Computed values

| compound | space group | case | theory | remark | work function [eV] | measured |
|---|---|---|---|---|---|---|
| In3Ga2 | I4/mmm | (100) surface, 6.9 Å film | DFT-PBE | - | 4.14 | - |
| B20 RhSi | P213 | (001) surface, 7.1 Å film | DFT (r2SCAN) | - | 4.60 | - |
| YCo2Ge2 | I4/mmm | (100) surface, 5.9 Å film | r2SCAN+rVV10 | - | 4.24 | - |
| ordered NiP0.5As0.5 | C2/m | (010) slab, 3.5 Å thick film | DFT (r2SCAN) | - | 4.90 | - |
| HfTiSi2 | Pmc21 | (010) surface, 5.1 Å film | DFT (r2SCAN) | - | 4.18 | - |
| Hf5Sr | P2/m | (110) slab, 11.1 Å thick film | DFT-PBEsol | - | 2.89 | - |
| Cu3Au-type Au3Li | - | (111) slab, 9.2 Å thick film | PW91 | - | 4.64 | - |
| hafnium(III) nitride | P6_3mc | (11-20) slab, 5.2 Å thick film | DFT-PBE | - | 3.07 | HfN (Fm-3m): work function 3.7 eV |
| O4VW | Cmmm | (010) slab, 13.7 Å thick film | DFT-PBE | - | 4.96 | - |
| Al2In2Sr | Imm2 | (100) slab, 4.7 Å thick film | r2SCAN+rVV10 | - | 3.97 | - |
| ordered FeSe0.5Te0.5 | P-6m2 | (11-20) slab, 6.0 Å thick film | DFT-PBE | - | 4.98 | - |
| InN2P | P3m1 | isolated sheet, 3L | DFT (LDA) | doubtful | 4.49 | - |